We ran DFT (r2SCAN) on Ga9Ru5Sm2 (No. 139) (remark: metallic, and in good metals electrons carry most of the heat) and found that its bulk over shear modulus is 1.75, its longitudinal sound speed is 5.32 km/s, its transverse sound speed is 3.03 km/s, its mean sound speed is 3.37 km/s, its Debye temperature is 398 K and its minimum lattice thermal conductivity is 1.0 W/(m K).
We ran DFT (r2SCAN) on Pt2Fe3 (No. 139) and found that its interband ε2 (0.5 eV) is 30, its interband ε2 (0.75 eV) is 19, its interband ε2 (1 eV) is 21, its interband ε2 (1.25 eV) is 30, its interband ε2 (1.5 eV) is 34 and its interband ε2 (2 eV) is 28.
When 119Sn Mössbauer spectroscopy of SnLuSbO6 (No. 149) is calculated with DFT (r2SCAN), the isomer shift against CaSnO3 or SnO2 (Sn) is 0.13 mm/s, the quadrupole splitting (Sn) is -0.49 mm/s, the field gradient Vzz (Sn) is 5.91 ×10²¹ V/m² and the field gradient's asymmetry (Sn) is 0.00.
We ran r2SCAN shifted to the HSE06 gap on VK2S2F (No. 164) and found that its refractive index at 589 nm (across c) is 3.46 and its refractive index at 589 nm (along c) is 2.05.
We ran DFT (r2SCAN) on Y2GeS5 (No. 14) and found that its electron mass (along b) is 0.71 m_e, its electron mass (at 2° from the normal to the bc plane) is 1.2 m_e and its electron mass (at 2° from c) is 2.5 m_e.
When IrRu3Sc2 (No. 194) is calculated with DFT (r2SCAN), the width of hyperbolic range is 0.00 eV and the mean interband ε2 from 800 to 2500 nm is 47.
When Ga5Co3Sc2 (No. 72) is calculated with DFT (r2SCAN), the nearest neighbours (Co–Ga) is 2.31 Å and the nearest neighbours (Sc–Co) is 2.74 Å.
We ran r2SCAN+rVV10 on Cu3Te4 (No. 12) and found that its shear modulus is 15.7 GPa, its Young's modulus is 40.2 GPa, its Poisson ratio is 0.28, its density is 7.01 g/cm³, its hydrostatic bulk modulus is 25.8 GPa and its universal anisotropy index is 1.6.